sapphire (Al<sub>2</sub>O<sub>3</sub>), Br substituting for O, spin state with total moment 1 μB for defect charge 0 and 0 μB for defect charge -1 by r2SCAN (remark: one charge is never the lowest (negative U); from an extrapolated curve; such values missed their lab check) → structural relaxation energy of the q = -1 state from the atomic positions of the q = 0 state 1.42 eV, Huang–Rhys factor in charge state -1, starting from the geometry of charge state 0 20
gas-phase dissociation Ni(CO)3(PMe3)⁻ → Ni(CO)3⁻ + PMe3 by ωB97M-V//ωB97X-D3(BJ) (remark: not checked against measurements; the double hybrid and the other functionals disagree; the ion is at best metastable; a dipole-bound anion wouldn't show in this basis) → energy change on dissociation at 0 K -0.14 eV
adsorbed Rh(CH<sub>2</sub>CHCH<sub>2</sub>)(CO)<sub>2</sub> on the Si-terminated (011) surface of MnP-type RhSi (axis convention b < a < c) by RPBE//rev-vdW-DF2 (remark: the same calculation in rev-vdW-DF2 missed its lab check on binding energies) → adsorption Gibbs free energy ΔG<sub>ads</sub>(T, p) at T = 200 °C and p = 10 Pa, harmonic approximation 0.51 eV, adsorption Gibbs free energy ΔG<sub>ads</sub>(T, p) at T = 300 °C and p = 10 Pa, harmonic approximation 0.82 eV, adsorption Gibbs free energy ΔG<sub>ads</sub>(T, p) at T = 400 °C and p = 10 Pa, harmonic approximation 1.13 eV
beta-Ga<sub>2</sub>O<sub>3</sub>, Ga-site vacancy, charge -2, spin 1/2, on the Ga site with 4 O at a mean 1.84 Å, about Cs symmetry, nucleus: Ga with 4 O at 1.83 to 1.87 Å, 4.29 Å from the atom with the most spin by r²SCAN on HSE06 geometries (remark: the state is in doubt) → ⁶⁹Ga quadrupole coupling constant 15.0 MHz, Voronoi atomic spin population ρ 0.000 electrons
a-SiO<sub>2</sub> (4.1 OH/nm²), reaction OH* + BuNH2 → C4H10N* + H2O (BuNH2 = butylamine), 1.45 nm² surface unit cell by optB88-vdW//r²SCAN+rVV10 (remark: not checked against measurements; one patch of a glass that a learned potential made; the slab has a lower form) → ΔE<sub>r</sub> for non-interacting reactants going to non-interacting products 0.15 eV, E(separated products) − E(separated reactants), with the surface annealed -0.06 eV
AlN, Pd interstitial defect, at the energy minimum of the migration path by PBEsol (remark: not checked against measurements) → P<sub>min</sub> (q = 0), lowest principal value of the elastic dipole tensor P<sub>ij</sub> (P > 0 for expansion) 18.9 eV, P<sub>2</sub> (q = 0), elastic dipole tensor eigenvalue with P<sub>1</sub> ≤ P<sub>2</sub> ≤ P<sub>3</sub> (positive for expansion) 19.7 eV, highest principal component of the elastic dipole tensor, P<sub>max</sub> (charge state 0, positive for expansion of the host) 24.6 eV
pristine (110) facet of W, ordered monolayer of the phosphonic acid C12H11O3P (R-PO(OH)2 → RPO3H* + ½ H2, R = biphenyl-4-yl), 1-molecule cell, 3.54 molecules/nm² by rev-vdW-DF2 (remark: not checked against measurements) → ΔE<sub>rxn</sub> per molecule (vs uncoated surface + gas, negative if favourable) -3.33 eV, ΔE<sub>rxn</sub> per unit area (vs uncoated surface + gas, negative if exothermic) -11.8 eV/nm², work function Φ of the uncoated substrate 5.10 eV
an O vacancy near the interface of SiO2 on Si0.75Ge0.25(001) strained to Si, 1.8 Å into the amorphous SiO2 from interface 1, at a site bonded to 2 Si by HISS (remark: one site in one model; shallow levels aren't counted) → lowest-energy charge state over the entire Si<sub>0.75</sub>Ge<sub>0.25</sub> bandgap 0.00 e
gas-phase reaction Hf(N(CH3)2)4 + cyclo[NHSiH2NHSiH2] → Hf(NHSiH2NHSiH2N(CH3)2)(N(CH3)2)3, second reactant: a molecular model of a silazane ring of two Si; surface modeled: silicon nitride by transition-state theory with Eckart tunneling on ωB97M-V//ωB97X-D3(BJ) (remark: not checked against measurements; a structure keeps a stray imaginary mode; overstated, as the saddle lies below the reactants) → log10 of the fraction of collisions leading to reaction at 100 °C (high-pressure limit) 0.0, log10 of the fraction of collisions leading to reaction at 200 °C (high-pressure limit) -0.2, log10 of the fraction of collisions leading to reaction at 300 °C (high-pressure limit) -1.0, log10 of the fraction of collisions leading to reaction at 400 °C (high-pressure limit) -1.9
Ru (space group P63/mmc), interstitial N at the basal ⟨a⟩ edge dislocation, Burgers vector 1/3⟨11-20⟩, line along ⟨1-100⟩, glide plane (0001), one defect per 9.3 Å of line by PBEsol → d<sub>NN</sub>(N) in the bulk 1.99 Å, q_Löwdin(N), bulk -0.61 e
a-InGaZnO<sub>4</sub> with 6.9 OH/nm², reaction O-H* + O-SiH2(NEt2)* → (O)2SiH2* + HNEt2 (later ligand exchange; following O-H* + SiH2(NEt2)2 → O-SiH2(NEt2)* + HNEt2; the grafted Si is bonded to one O of the surface), surface cell area 1.16 nm² by r²SCAN+rVV10 (remark: not checked against measurements; may be largely strain; one patch of a glass that a learned potential made) → energy of reaction to the separated products 1.61 eV, energy change of reaction up to the adsorbed products 0.61 eV, desorption energy of the gas-phase product 1.00 eV
removal of one bromine atom from an isolated YBr<sub>2</sub>(NH<sub>2</sub>) molecule to leave YBr(NH<sub>2</sub>) by B2GP-PLYP-D3(BJ)//ωB97X-D3(BJ) (remark: not checked against measurements) → BDE at 0 K 4.73 eV
the gas-phase protolysis MoCl5 + H2O2 → Mo(OOH)Cl4 + HCl by ωB97M-V//ωB97X-D3(BJ) (remark: this method missed its lab check on transition metals' reaction enthalpies) → reaction enthalpy ΔH<sub>r</sub> (298 K) -29.7 kJ mol⁻¹, reaction Gibbs free energy (T = 100 °C, p = 1 bar) -21.4 kJ mol⁻¹, reaction Gibbs free energy (T = 200 °C, p = 1 bar) -19.5 kJ mol⁻¹, reaction Gibbs free energy (T = 300 °C, p = 1 bar) -17.8 kJ mol⁻¹, reaction Gibbs free energy (T = 400 °C, p = 1 bar) -16.1 kJ mol⁻¹
solution-phase reaction HF + Si(OH)<sub>3</sub>(CH<sub>2</sub>SiH<sub>3</sub>) → SiH<sub>3</sub>(CH<sub>3</sub>) + SiF(OH)<sub>3</sub> (solvent: water), undissociated species, c = 1 mol/L, pure H2O as implicit solvent only by ωB97M-V/SMD//B3LYP-D4 (remark: checked against only a few measurements; the continuum hydrates HF too weakly) → Gibbs free energy of reaction at 25 °C -129.9 kJ mol⁻¹, reaction energy (electronic, no ZPE or thermal corrections) -122.9 kJ mol⁻¹
aqueous [Sn(C2H3N3)(H2O)3]²⁺, distorted seesaw, singlet, ligand bound by 1 ring N, protonated at ring N; ligand, in any protonation state: 1,2,4-triazole by ωB97M-V/SMD//B3LYP-D4 with no outer waters → IAO net charge q(Sn) 1.23 e, intrinsic atomic orbital charge on the 1,2,4-triazole ligand 0.28 e, mean IAO partial charge on the H₂O ligands 0.16 e, maximum hydrogen IAO charge 0.445 e
[Ir(NH<sub>2</sub>OH)(H<sub>2</sub>O)<sub>5</sub>]³⁺ complex in water, octahedral, singlet, ligand bound by 1 amine N, protonated at O on N; ligand, in any protonation state: hydroxylamine by ωB97M-V/SMD//B3LYP-D4 with no outer waters → orbital energy of the HOMO -10.647 eV, LUMO eigenvalue (state may have diffuse character) 0.290 eV, implicit-solvent free energy of solvation -1932.2 kJ mol⁻¹, molecular dipole moment referenced to the center of mass 2.27 D